{"formula": "Ga4GeSb2Se", "sg": "I-42m", "xc": "PET-MAD-S 1.6 (machine-learned potential)", "bulk modulus B [GPa]": 52}
{"formula": "BaFeS2O8", "sg": "P-3m1", "case": "ε_[0001] = -1.5%, uniaxial", "xc": "DFT-PBEsol", "magnetic moment per atom [Bohr magnetons per atom]": 0.33}
{"formula": "AlAu7", "sg": "P2/m", "xc": "BEEF-vdW", "cell volume per atom [Å³/atom]": 18.1}
{"formula": "K2ZrCl4Br2", "sg": "I4/m", "xc": "DFT-r2SCAN", "cell volume per atom [Å³/atom]": 30.1}
{"formula": "W3Ti2Si2C7", "sg": "R3m", "case": "at 3 GPa", "xc": "DFT-PBEsol", "remark": "doubtful: the average over energy may be far from the value at the Fermi level itself, and can even change the other way", "density of electronic states g(E) within roughly 0.4 eV on either side of the Fermi level [states/eV per atom]": 0.397}
{"formula": "BaMg2Si2O7", "sg": "C2/c", "case": "ε_[100] = -2%, uniaxial", "xc": "r²SCAN+D3(BJ)-ATM+SOC", "remark": "doubtful", "harmonic average of the effective mass of holes over crystal directions [mₑ]": 5.972}
{"formula": "CoRhNi10", "sg": "I4/mmm", "xc": "DFT-r2SCAN", "cell volume per atom [Å³/atom]": 10.9}
{"formula": "fcc Ti", "experiment": "Ti (P63/mmc): bulk modulus = 108 GPa (polycrystal, 293 K)", "xc": "PET-OMat-S (machine-learned potential)", "bulk modulus B [GPa]": 85}
{"formula": "Ru2Ni3Al3Si2", "sg": "Amm2", "case": "(001) plane strained biaxially by +2%", "xc": "HISS", "density of electronic states g(E) within roughly 0.2 eV on either side of the Fermi level [states/eV per atom]": 0.172, "E_strain [meV per atom]": 12.36, "avg. in-plane stress (+ = tension) [GPa]": 8.053}
{"formula": "NbV4Ir", "sg": "F-43m", "xc": "HISS", "calculated E_gap [eV]": 0.00}
{"formula": "CaMgNiGa2", "sg": "P4/mmm", "case": "at 6 GPa", "xc": "PBEsol+DMFT", "max. long-lived d moment (PM state) [μB]": 0.028, "max. instantaneous d moment [μB]": 0.872, "mass enhancement m*/m": 1.034}
{"formula": "Na2La2SbCl5", "sg": "I4/mmm", "case": "at 0.5 GPa", "xc": "HSE06+D3(BJ)", "calculated minimum vertical band gap [eV]": 0.397}
{"formula": "SrIrNiBiSb", "sg": "P4/nmm", "xc": "DFT-r2SCAN", "density of electronic states g(E) within roughly 0.2 eV on either side of the Fermi level [states/eV per atom]": 0.686}
{"formula": "W4Mo3", "sg": "I4/mmm", "case": "ε_[110] = +2%, uniaxial", "xc": "DFT-r2SCAN", "a [Å]": 3.185, "cell parameter along the c axis [Å]": 22.07, "ρ [g/cm3]": 15.19, "⟨dNN⟩ [Å]": 2.722, "distance from tungsten to the closest atom in its first coordination shell [Å]": 2.722, "longest W bond length in the first coordination shell [Å]": 2.777}
{"formula": "Ca2AuO2Cl", "sg": "R-3m", "case": "+2% biaxial strain in the (0001) plane, other dimensions held", "xc": "DFT-HSE06", "electron band mass [mₑ]": 0.55}
{"formula": "Mn2PtIn3", "sg": "P4/mmm", "xc": "MACE-MPA-0 (machine-learned potential)", "bulk modulus B [GPa]": 76}
{"formula": "CTe2", "sg": "Pa-3", "xc": "r²SCAN+rVV10", "cell volume per atom [Å³/atom]": 20.5}
{"formula": "FeNiSe4", "sg": "P21/c", "xc": "TASK", "magnetic moment per atom [Bohr magnetons per atom]": 0.20}
{"formula": "GeC", "sg": "P63/mmc", "case": "ε_[0001] = -1.2%, uniaxial", "xc": "rev-vdW-DF2", "lowest optical phonon frequency at Γ (imaginary shown as negative) [cm-1]": -27.38}
{"formula": "Fe5Si", "sg": "P-62m", "case": "(0001) plane strained biaxially by +1%", "xc": "MACE-MPA-0 (machine-learned potential)", "cell volume per atom [Å³/atom]": 11.5}
{"formula": "Co7Ir", "sg": "I4/mmm", "xc": "DFT-PBEsol", "density of electronic states g(E) within roughly 0.2 eV on either side of the Fermi level [states/eV per atom]": 1.232, "DOS spin polarization near EF [%]": -71.01, "maximum local spin moment [μB]": 1.789}
{"formula": "Mg4CoCu3", "sg": "P4/mmm", "xc": "DFT-PBEsol", "bulk modulus B [GPa]": 80}
{"formula": "Au8Ag3", "sg": "C2/m", "case": "(001) plane strained biaxially by -3%", "xc": "EAM (force field)", "cell volume per atom [Å³/atom]": 16.6}
{"formula": "Cd3Zn3Se5Te", "sg": "P3m1", "case": "(0001) in-plane biaxial strain of +1.6%, no out-of-plane cell relaxation", "xc": "MS-PBEl", "harmonic average of the effective mass of holes over crystal directions [mₑ]": 0.283, "E_strain [meV per atom]": 3.648, "avg. in-plane stress (+ = tension) [GPa]": 1.478}
{"formula": "PbCdS2", "sg": "P3m1", "case": "at 1 GPa", "xc": "DFT-r2SCAN", "a [Å]": 4.161, "cell parameter along the c axis [Å]": 7.811, "ρ [g/cm3]": 5.441, "⟨dNN⟩ [Å]": 2.600, "distance from sulfur to the closest atom in its first coordination shell [Å]": 2.524, "longest S bond length in the first coordination shell [Å]": 2.756}
{"formula": "RbCNS", "sg": "Pbcm", "xc": "DFT-PBEsol", "remark": "doubtful", "harmonic average of the effective mass of holes over crystal directions [mₑ]": 1.543}
{"formula": "K2Li2SeTe", "sg": "P4mm", "xc": "DFT-PBEsol", "electron band mass [mₑ]": 0.26}
{"formula": "Pb3SnTi2O9", "sg": "P4/mmm", "case": "at 1.5 GPa", "xc": "DFT-HSE06", "calculated minimum vertical band gap [eV]": 2.895}
{"formula": "Zn2OCl2", "sg": "Fddd", "case": "ε_[001] = +1.5%, uniaxial", "xc": "r²SCAN0", "calculated minimum vertical band gap [eV]": 5.029}
{"formula": "CaPbSn2O6", "sg": "P4/mmm", "xc": "DFT-PBEsol", "electron band mass [mₑ]": 0.24}
{"formula": "Pd6Te5S", "sg": "R32", "xc": "DFT-r2SCAN", "density of electronic states g(E) within roughly 0.4 eV on either side of the Fermi level [states/eV per atom]": 0.521}
{"formula": "Cr4C3O", "sg": "Cmmm", "xc": "DFT-PBEsol", "cell volume per atom [Å³/atom]": 8.5}